Calculated properties

At the DFT-r2SCAN level, the (110) surface of Ca2In2Bi3 [C2/m] (8.7 Å film) shows a mean nearest-neighbour (NN) spacing of 3.069 Å, a separation of the film's two opposite outermost atomic planes of 6.652 Å and a minimum interatomic distance of 2.957 Å.
At the DFT-r2SCAN level, a (110)-oriented surface of intermetallic CaY<sub>4</sub>Rh<sub>5</sub> [P4/mmm] (9.6 Å slab) shows a mean nearest-neighbour (NN) spacing of 2.822 Å, a separation of the film's two opposite outermost atomic planes of 7.517 Å and a minimum interatomic distance of 2.677 Å.
According to DFT-r2SCAN, the (11-20) surface of Zr2Ni3Sn2 [R3m] (8.7 Å film) has a mean nearest-neighbour (NN) spacing of 2.578 Å, a separation of the film's two opposite outermost atomic planes of 6.904 Å and a minimum interatomic distance of 2.494 Å.
At the DFT-r2SCAN level, a (110)-oriented surface of intermetallic AgCuAl<sub>3</sub> [I4mm] (11.9 Å slab) shows a mean nearest-neighbour (NN) spacing of 2.620 Å, a separation of the film's two opposite outermost atomic planes of 10.40 Å and a minimum interatomic distance of 2.467 Å.
According to DFT-HSE06, the (100) surface of CaMnF6 [C2/m] (7.8 Å film) has a mean nearest-neighbour (NN) spacing of 1.841 Å, a separation of the film's two opposite outermost atomic planes of 7.737 Å and a minimum interatomic distance of 1.720 Å.
At the DFT-PBEsol level, a (101) film of ZrCo2Ni4 (about 11 Å thick (on the ordered crystal's own axes), with Pt for the outermost Ni) shows a mean nearest-neighbour (NN) spacing of 2.358 Å, an out-of-plane distance between the outermost atoms of 9.875 Å and a d<sub>NN</sub> between a substituted site and the rest of the film of 2.389 Å.
At the DFT-r2SCAN level, a (10-10)-oriented surface of magnesium sulfide MgS [P6<sub>3</sub>mc] (3.5 Å slab) shows a mean nearest-neighbour (NN) spacing of 2.273 Å, a separation of the film's two opposite outermost atomic planes of 5.531 Å and a minimum interatomic distance of 2.201 Å.
At the DFT-PBEsol level, a (100)-oriented surface of intermetallic Au<sub>3</sub>Ag<sub>2</sub>In<sub>2</sub> [C2/m] (5.9 Å slab) shows a mean nearest-neighbour (NN) spacing of 2.806 Å, a separation of the film's two opposite outermost atomic planes of 4.693 Å and a minimum interatomic distance of 2.793 Å.
At the DFT-r2SCAN level, a (001)-oriented surface of intermetallic TaW<sub>2</sub>Mo<sub>8</sub> [C2/m] (17.8 Å slab) shows a mean nearest-neighbour (NN) spacing of 2.656 Å, a separation of the film's two opposite outermost atomic planes of 16.95 Å and a minimum interatomic distance of 2.518 Å.
According to DFT-r2SCAN, the (100) surface of Fe3Pt4Ni2 [C2/m] (3.9 Å film) has a mean nearest-neighbour (NN) spacing of 2.471 Å, a separation of the film's two opposite outermost atomic planes of 2.583 Å and a minimum interatomic distance of 2.333 Å.
According to DFT-r2SCAN, a (11-20)-oriented surface of intermetallic ZrPdAg [P6<sub>3</sub>/mmc] (4.7 Å slab) has a mean nearest-neighbour (NN) spacing of 2.624 Å, a separation of the film's two opposite outermost atomic planes of 3.114 Å and a minimum interatomic distance of 2.547 Å.
At the DFT-r2SCAN level, a (110)-oriented surface of intermetallic Y<sub>5</sub>PtZn<sub>4</sub> [P4/mmm] (5.0 Å slab) shows a mean nearest-neighbour (NN) spacing of 2.913 Å, a separation of the film's two opposite outermost atomic planes of 3.106 Å and a minimum interatomic distance of 2.781 Å.
According to DFT-r2SCAN, a (10-10)-oriented surface of intermetallic La<sub>3</sub>Pt<sub>2</sub>NiSn<sub>3</sub> [P-62m] (19.7 Å slab) has a mean nearest-neighbour (NN) spacing of 2.886 Å, a separation of the film's two opposite outermost atomic planes of 18.43 Å and a minimum interatomic distance of 2.705 Å.
At the DFT-r2SCAN level, a (11-20)-oriented surface of zirconium indium nitride Zr<sub>2</sub>InN [R-3m] (8.1 Å slab) shows a mean nearest-neighbour (NN) spacing of 2.403 Å, a separation of the film's two opposite outermost atomic planes of 6.724 Å and a minimum interatomic distance of 2.111 Å.
At the DFT-r2SCAN level, a (110)-oriented surface of intermetallic V<sub>4</sub>MoPt<sub>5</sub> [P4/mmm] (5.7 Å slab) shows a mean nearest-neighbour (NN) spacing of 2.634 Å, a separation of the film's two opposite outermost atomic planes of 3.714 Å and a minimum interatomic distance of 2.609 Å.
At the DFT-PBEsol level, a (110)-oriented surface of Heusler Ni<sub>2</sub>MnSn [Fm-3m] (8.4 Å slab) shows a mean nearest-neighbour (NN) spacing of 2.504 Å, a separation of the film's two opposite outermost atomic planes of 6.908 Å and a minimum interatomic distance of 2.456 Å.